DFT results

Within r2SCAN+rVV10, Na4ZnP2 (R-3m) is found to have a calculated VBM–CBM gap of 1.3 eV.
Within DFT (r2SCAN), Sc3MgB4N2 (R-3m) is found to have a calculated VBM–CBM gap of 0.0 eV.
wurtzite NH4F was studied in optB86b-vdW, where its calculated VBM–CBM gap equals 5.8 eV.
Within DD-RSH-CAM with spin-orbit coupling, Cd4InGaAs2S4 (#8) is found to have a calculated VBM–CBM gap of 1.4 eV.
ZrWRe2N6 (Ama2) was studied in hybrid DFT (HSE06), where its calculated VBM–CBM gap equals 0.4 eV.
Within HSEsol, Mg5Ga6O14 (#2) is found to have a calculated VBM–CBM gap of 4.8 eV.
MgGe3Se4 (#146) was studied in B3LYP, where its calculated VBM–CBM gap equals 2.2 eV.
Within hybrid DFT (HSE06), Li8Al6Ti6TaNb9O50 (#1) is found to have a calculated VBM–CBM gap of 3.3 eV.
Within hybrid DFT (HSE06), Ra2SiSb4 (I-42d) is found to have a calculated VBM–CBM gap of 0.7 eV.
Within hybrid DFT (HSE06), InAl2Sb3 (#9) is found to have a calculated VBM–CBM gap of 1.6 eV.
Within hybrid DFT (HSE06), Ag2InAlTe4 (#82) is found to have a calculated VBM–CBM gap of 1.5 eV.
CoBO3 (#182) was studied in hybrid DFT (HSE06), where its calculated VBM–CBM gap equals 3.2 eV.
Lu2Al3C3N (#194) was studied in hybrid DFT (HSE06), where its calculated VBM–CBM gap equals 0.7 eV.
Within DFT (r2SCAN), PdSbAs (P213) is found to have a calculated VBM–CBM gap of 0.0 eV.
Within DFT (r2SCAN), Pd3Si2 (#63) is found to have a calculated VBM–CBM gap of 0.0 eV.
Sc10TaNb9O40 (#5) was studied in DD-RSH-CAM with spin-orbit coupling, where its calculated VBM–CBM gap equals 5.1 eV.